[r2SCAN on geometries relaxed in each spin] gaseous Ti(C13H15)(C7H7) (C13H15 has SMILES CC(C)(C)[c-]1ccc2ccccc21, C7H7 has SMILES C1=CC=C[CH-]C=C1), from the crystal with space group P21/c, 4 formula units per primitive cell, hypothetical packing copied from the Zr analogue: energy of the S = 1 state relative to the S = 0 state = 84 kJ/mol
[r2SCAN on an unrelaxed geometry taken from a crystal] gaseous Cr(C6H6)2, from the crystal with space group Pa-3, 4 formula units per primitive cell: energy of the S = 1 state relative to the S = 0 state = 146 kJ/mol, energy of the S = 2 state relative to the S = 0 state = 383 kJ/mol
[r2SCAN on an unrelaxed geometry taken from a crystal] gaseous Rh(hfac)(C2H4)2, from the crystal with space group Pnma, 4 formula units per primitive cell: energy of the S = 1 state relative to the S = 0 state = 246 kJ/mol
[r2SCAN on an unrelaxed geometry taken from a crystal] gaseous Ti(C5H5)2(CH3Se)2 (CH3Se has SMILES C[Se-]), from the crystal with space group P41212, 4 formula units per primitive cell: energy of the S = 1 state relative to the S = 0 state = 155 kJ/mol
[r2SCAN on an unrelaxed geometry taken from a crystal] gaseous Ti(C5H5)2Cl2, from the crystal with space group P-1, 4 formula units per primitive cell, hypothetical packing copied from the Zr analogue: energy of the S = 1 state relative to the S = 0 state = 201 kJ/mol
[r2SCAN on an unrelaxed geometry taken from a crystal] gaseous Zr(C17H29)(C7H7) (C17H29 has SMILES CC(C)c1c[c-](C(C)C)c(C(C)C)c1C(C)C, C7H7 has SMILES C1=CC=C[CH-]C=C1), from the crystal with space group P21/c, 4 formula units per primitive cell: energy of the S = 1 state relative to the S = 0 state = 180 kJ/mol
[r2SCAN on an unrelaxed geometry taken from a crystal] gaseous Nb(acac)(OEt)4, from the crystal with space group P21/c, 4 formula units per primitive cell, hypothetical packing copied from the Ta analogue: energy of the S = 1 state relative to the S = 0 state = 224 kJ/mol
[r2SCAN on an unrelaxed geometry taken from a crystal] gaseous Ti(C18H24N2)(NMe2)2 (C18H24N2 has SMILES CC1(C)CC(C)(C)CC(c2ccc[n-]2)(c2ccc[n-]2)C1), from the crystal with space group P21/c, 4 formula units per primitive cell: energy of the S = 1 state relative to the S = 0 state = 245 kJ/mol